rev-vdW-DF2 gives the formation of iPr-amd* and SiI2* from SiI2N(C(CH3)(NCH(CH3)2))(CH(CH3)2)* on the NiSi2(111) surface terminated by Si atoms (iPr-amd: N,N'-diisopropylacetamidinate) (remark: a reactant or product has no intact minimum; further bonds break past the saddle) a nitrogen-silicon distance in the activated complex (bond being broken) of 2.54 Å, a magnitude of the imaginary vibrational wavenumber at the saddle point, slab kept rigid of 75 1/cm, a net charge on the adsorbate at the saddle point (Bader partitioning) of -0.73 e and a zero-point energy correction to the forward activation energy of -0.05 eV.